Calculated properties

When gaseous CNMe⁻ (doublet, in loosely held pieces, anion of: methyl isocyanide) is calculated with ωB97X-D3(BJ) (remark: the ion is at best metastable), the smallest C–N separation is 1.170 angstrom and the smallest C–H separation is 1.084 angstrom.